* MoSi₂ in I4/mmm, isolated [100] nanowire with a diameter of 0.56 nm, made, Mo₂Si₄ per period, 6 atoms in total: RPBE on rescaled r2SCAN geometries (remark: partly reconstructed from the ideal cut) smearing-broadened DOS(E_F) for an in-gap Fermi level 0.297 states/(eV atom)
* TiSi₂ in Fddd, randomly distributed H interstitials, 2.9 defects per 100 lattice sites: r2SCAN on PBEsol geometries DOS at E_F 0.32 states/(eV atom)
* Mo₃Si in Pm-3n, unsupported 0.43-nm-thick nanosheet with (110) faces, made, 5-layer slab, Si-terminated on both sides: PBEsol + non-self-consistent spin-orbit coupling on rescaled r2SCAN geometries DOS at E_F 0.664 states/(eV atom)
* WSi₂ in I4/mmm, isolated [001] nanowire with a diameter of 1.03 nm, made, W₁₆Si₃₂ per period, 48 atoms in total: PBEsol + non-self-consistent spin-orbit coupling on rescaled r2SCAN geometries DOS at E_F 0.538 states/(eV atom)
* Mo in Im-3m, unsupported 0.63-nm-thick nanosheet with (100) faces, made, thickness of 4 atomic planes: PBEsol on rescaled r2SCAN geometries (remark: functionals differ widely on its moments) DOS at E_F 1.41 states/(eV atom)
* HfN in Fm-3m, randomly distributed B_N substitutional defects, concentration 6% on the nitrogen sublattice, 2.9 per 100 sites overall: r2SCAN on PBEsol geometries DOS at E_F 0.30 states/(eV atom)
* IrAl in Pm-3m, randomly distributed O interstitials, 2.8 defects per 100 lattice sites: GGA-PBEsol DOS at E_F 0.24 states/(eV atom)
* Al₃V in I4/mmm, random distribution of V on the Al sublattice, D022 structure, 6.2 per 100 lattice sites, or 8% of the Al sites, begun with parallel moments: GGA-PBEsol DOS at E_F 0.44 states/(eV atom)
* NiSi2 in Fm-3m, randomly placed B atoms on Si sites, 5.8 per 100 lattice sites, or 9% of the Si sites: LDA on PBEsol geometries DOS at E_F 0.28 states/(eV atom)
* Al in Fm-3m, unsupported 0.42-nm-thick nanosheet with (110) faces, made, thickness of 3 atomic planes: RPBE on rescaled r2SCAN geometries DOS at E_F 0.456 states/(eV atom)
* Al3Nb in I4/mmm, randomly placed Al vacancies, D022 structure, 6.2 per 100 lattice sites, or 8% of the Al sites: LDA on PBEsol geometries DOS at E_F 0.50 states/(eV atom)
* amorphous Ir65N35, melt-quenched: r2SCAN on PBEsol geometries (remark: some light atoms bonded to each other; partly a metal with trapped N2 molecules; its elements have begun to separate, so it may depend on the cell's size; not fully relaxed; a learned potential made the glass) density of states at the Fermi energy N(E_F) 0.67 states/(eV atom)
* W in Im-3m, isolated [100] nanowire with a diameter of 0.44 nm, made, 3-atom repeat unit: RPBE on rescaled r2SCAN geometries (remark: another spin state competes) DOS at E_F 1.77 states/(eV atom)
* Al₂Lu in Fd-3m, randomly distributed Al vacancies, concentration 9% on the aluminum sublattice, 5.9 per 100 sites overall: GGA-PBEsol DOS at E_F 0.67 states/(eV atom)
* NbAs in I41md, free-standing 0.52 nm thick (100) film, 3 atomic layers: RPBE on rescaled r2SCAN geometries DOS at E_F 0.754 states/(eV atom)
* CuAl₂ in I4/mcm, chemical (antisite) disorder, long-range order parameter S = 0.89, with 1 fully ordered and 0 fully disordered: LDA on PBEsol geometries DOS at E_F 0.33 states/(eV atom), energy per atom relative to the perfect crystal 0.033 eV/atom
* RuAl in Pm-3m, randomly distributed O interstitials, 2.8 defects per 100 lattice sites: r2SCAN on PBEsol geometries DOS at E_F 0.72 states/(eV atom)
* AuAl₂ in Fm-3m, randomly distributed Al_Au substitutional defects, concentration 17% on the gold sublattice, 5.8 per 100 sites overall: GGA-PBEsol DOS at E_F 0.26 states/(eV atom)
* CoAl in Pm-3m, unsupported 0.8-nm-thick nanosheet with (110) faces, made, 4 atomic layers thick, top surface covered by an ordered fluorine overlayer at 8.9 atoms nm⁻²: RPBE on rescaled PBEsol geometries density of states at the Fermi energy per conductor atom 0.799 states/(eV atom)
* Mo₂N in I4₁/amd, randomly distributed H_N substitutional defects, concentration 19% on the nitrogen sublattice, 6.2 per 100 sites overall: LDA on PBEsol geometries (remark: the perfect host distorts too; even the perfect host changes shape in PBEsol, so it may not keep this structure) DOS at E_F 0.53 states/(eV atom)
* Ir in Fm-3m, unsupported 1.11-nm-thick nanosheet with (111) faces, made, 5 atomic layers thick, top surface covered by an ordered oxygen overlayer at 7.8 atoms nm⁻²: RPBE on rescaled r2SCAN geometries density of states at the Fermi energy per conductor atom 1.21 states/(eV atom)
* Al₃Sc in Pm-3m, isolated [100] nanowire with a diameter of 0.8 nm, made, Al₉Sc₃ per period, 12 atoms in total: RPBE on rescaled r2SCAN geometries DOS at E_F 1.01 states/(eV atom)
* Rh in Fm-3m, randomly distributed O interstitials, 5.8 defects per 100 lattice sites: GGA-PBEsol DOS at E_F 1.3 states/(eV atom)
* Cu in Fm-3m, free-standing 0.48 nm diameter [111] nanowire, 10 atoms per repeat: PBEsol on rescaled r2SCAN geometries (remark: partly reconstructed from the ideal cut) DOS at E_F 0.255 states/(eV atom)
* Hf2Si in I4/mcm, randomly placed Si atoms on Hf sites, 6.2 per 100 lattice sites, or 9% of the Hf sites: GGA-PBEsol DOS at E_F 0.42 states/(eV atom)
* Pt in Fm-3m, unsupported 1.36-nm-thick nanosheet with (111) faces, made, thickness of 6 atomic planes: r2SCAN on rescaled PBEsol geometries DOS at E_F 1.89 states/(eV atom)
* NiSi in Pnma, antisite disorder, long-range order parameter 0.90, where 1 is ordered and 0 random: LDA on PBEsol geometries DOS at E_F 0.31 states/(eV atom), energy per atom relative to the perfect crystal 0.095 eV/atom
* RhAl in Pm-3m, randomly distributed Ru_Rh substitutional defects, concentration 12% on the rhodium sublattice, 6.1 per 100 sites overall: r2SCAN on PBEsol geometries DOS at E_F 0.14 states/(eV atom)
* structurally amorphous Cu₈₀P₂₀, prepared by the melt-quenching technique: GGA-PBEsol (remark: a learned potential made the glass) density of states at the Fermi energy N(E_F) 0.28 states/(eV atom)
* Co in P6₃/mmc, randomly distributed Si_Co substitutional defects, 12.0 for every 100 sites of the host lattice, starting from ferromagnetic order: r2SCAN on PBEsol geometries (remark: this functional tends to overestimate metals' moments) DOS at E_F 0.73 states/(eV atom)
* structurally amorphous W₆₀N₁₅O₂₅, prepared by the melt-quenching technique: GGA-PBEsol (remark: its elements have begun to separate, so it may depend on the cell's size; a learned potential made the glass) density of states at the Fermi energy N(E_F) 0.43 states/(eV atom)
* TaN in Fm-3m, randomly distributed C_N substitutional defects, concentration 24% on the nitrogen sublattice, 12.0 per 100 sites overall: GGA-PBEsol (remark: the perfect host distorts too) DOS at E_F 0.32 states/(eV atom)